CuZn4O5 (space group R3m) by DFT (PBE) => volume 12 Å³/atom